Computed values

With r2SCAN meta-GGA, we obtain for a S_Se center in a sheet of gallium selenide (GaSe) (1 out of 18) an electron affinity of 3.6 eV.

With HSE06 hybrid DFT, we obtain for the (100) Cd5S3Se2 surface (space group Immm, #71) (film thickness 7.7 Å) (remark: doubtful: this k-mesh is coarse for a metal) an electron affinity of 4.6 eV.